Computed values

Crystal; Space group; Case; Functional; CBM depth below vacuum [eV]
chalcopyrite MgGeAs2; -; (101) surface, terminated by a half layer of As over Mg, from the bulk band edges; hybrid DFT (HSE06); 3.32
SrCl2·2H2O; No. 15; (100) surface, terminated by H over Cl, from the bulk band edges; hybrid DFT (HSE06); 0.74